Within GGA-PBEsol, monoclinic Ca3HfN6Sn2 (space group C2/m) is found to have an enthalpy of formation of -0.94 eV/atom. Y substituting for Ca (YCa) in monoclinic CaCuF5 (space group C2/c) (site fraction 1/4) was studied in WC (remark: not the ground state; doubtful: the moment doesn't fit the electron count, so bands are partly filled on this k-mesh), where its total spin moment m_s of the cell equals 6.129 Bohr magnetons and its highest spin moment of any atom equals 0.938 Bohr magnetons. Within HISS, Cs2NaUCl6 (space group Fm-3m) is found to have a theoretical energy band gap of 3.75 eV. YAl (space group Pm-3m) was studied in vdW-DF3-opt1 (remark: doubtful: it includes the strain energy of another functional's geometry), where its enthalpy of formation equals -0.46 eV/atom. Within LDA, Ge substituting for Se (GeSe) in 1T-Se2Sn (site fraction 1/18) (remark: doubtful: it relaxed to a cell whose proportions differ from the given one's by over 8%) is found to have a substitution energy E_sub of 1.11 eV. Within GGA-PBEsol, monoclinic Hg3Mg2SSe4 (space group Cm) is found to have a reflectance R at λ = 589 nm of 27.80 %, a n(589 nm) of 3.084, an extinction coefficient k at 589 nm of 0.637, a n(193 nm) of 2.153 and an extinction coefficient k at 193 nm of 1.638. tetragonal Co4Cu5 (space group I4/mmm) was studied in r²SCAN, where its lattice parameter a equals 7.473 Å, its unit-cell parameter c equals 3.611 Å, its density equals 9.116 g/cm³, its mean nearest-neighbour distance equals 2.488 Å and its mean bond length at the Co site for 12-fold coordination equals 2.511 Å. trigonal Hg3Mg6S5SeTe3 (space group P31m) was studied in WC (remark: doubtful: it includes the strain energy of another functional's geometry), where its E_mix (ref. HgMg2Se2Te and HgMg2S2Te, both P3m1) equals 0.723 meV atom⁻¹. a tetragonal Ag5La4Sr(110) slab (space group P4/mmm) (5.3 Å thin film) was studied in r²SCAN, where its mean nearest-neighbour distance equals 3.057 Å, its distance between the top and bottom atomic planes of the slab equals 2.926 Å and its smallest interatomic separation equals 2.992 Å. Ni substituting for Cu in La4CuZn (space group P4/mmm) (1 in 4) was studied in optB88-vdW, where its DOS within ~0.4 eV of E_F equals 1.341 states/eV per atom. Within SG4, PtGeSb (space group P21/c) (remark: doubtful: it includes the strain energy of another functional's geometry) is found to have an enthalpy of formation of -0.48 eV/atom. Within r²SCAN, tetragonal AuCo8 (space group I4/mmm) is found to have a net magnetization of 1.63 μB/atom. Within PET-OMat-S (machine-learned potential), monoclinic AsBi3Se2 (space group C2/c) (remark: doubtful: it relaxed to a cell whose proportions differ from the given one's by over 8%) is found to have a lowest q = 0 optical phonon frequency ν_opt (minus sign if imaginary) of 32.83 1/cm. Hf3ZrCN3 (space group Pm-3m) was studied in SG4, where its DOS within ~0.4 eV of E_F equals 0.279 states/eV per atom. A neutral Hf monovacancy (VHf) in trigonal HfS6Sn2 (space group P-3m1) (36-atom host supercell, chemical potentials taken from the elemental phases) was studied in r2SCAN+D3(BJ), where its formation energy equals 10.22 eV. Within r2SCAN+D3(BJ), a 2D form of monoclinic As2Ge3P (space group C2/m) (2 layers thick) is found to have an ionisation energy of 5.17 eV. Y substituting for Gd (YGd) in hexagonal AgGdSi (space group P-62m) (site fraction 1/9) was studied in r²SCAN, where its substitution energy E_sub equals -0.22 eV. Ir5Rh4Co (space group P4/mmm) was studied in PET-OMat-S (machine-learned potential), where its K_0 equals 282 GPa. The (101) surface of Mg5In4Al (space group P4/mmm) (9.4 Å film) was studied in r2SCAN+SOC (remark: doubtful), where its DOS within ~0.2 eV of E_F equals 0.443 states/eV per atom. hexagonal BN (space group P-6m2) was studied in HSE06+BSE, where its E_B of the lowest-lying direct exciton equals 0.842 eV, its lowest dipole-allowed exciton energy equals 5.030 eV and its n_BSE(589 nm) equals 2.139. As measured, BN (hexagonal, P63/mmc) has an exciton binding energy of 150 meV (approximate). As measured, BN (phase not stated) has a refractive index of 2.117 (at 589 nm, cation coordination 4, mean if anisotropic). Within r²SCAN, the (001) surface of Li2SnF6 (space group P42/mnm) (18.4 Å film) is found to have a γ_surf of 0.32 J m⁻². Within r²SCAN, a tetragonal Ge2SrZn2(100) slab (space group P4/nmm) (4.3 Å thin film) (remark: doubtful) is found to have a DOS within ~0.2 eV of E_F of 0.498 states/eV per atom. Within LMBJ, Mg substituting for Ge in pyrite-type GeN2 (space group Pa-3) (25% Mg) (remark: doubtful) is found to have a total spin moment m_s of the cell of 2 Bohr magnetons. tetragonal Pt2SnY2 (space group P4/mbm) was studied in GGA-PBEsol, where its DOS within ~0.2 eV of E_F equals 0.498 states/eV per atom, its Hill-averaged shear modulus G_H equals 42.09 GPa, its modulus of elasticity (Hill average) equals 112.3 GPa, its elastic stiffness coefficient c11 equals 157.7 GPa, its elastic stiffness coefficient c12 equals 90.45 GPa and its elastic stiffness coefficient c13 equals 93.16 GPa.